Calculations on F_O in a-InGaZnO4 (cooling rate 270 K/ps) (at an O site originally bonded to Ga at 1.87 Å, Zn at 2.03 Å, Zn at 2.05 Å, In at 2.26 Å) with HISS (remark: a learned potential made the glass; not checked against measurements; one site in one model; may include the glass's own relaxation; includes a lasting rearrangement of the glass) yield a Fermi level, counted upwards from the conduction band minimum, at which the ion takes two electrons and parts into a neutral O vacancy and a distant ion (charge +1) of 0.31 eV.